First-principles data

formula  space group  method  orbital-resolved DOS at EF for Sn 5s (eV⁻¹ per Sn atom)  orbital-resolved DOS at EF for Sn 5p (eV⁻¹ per Sn atom)  orbital-resolved DOS at EF for N 2p (eV⁻¹ per N atom)
hexagonal magnesium tin nitride (Mg2SnN)  P6_3/mmc, no. 194  DFT (r2SCAN)  0.060  0.69  0.095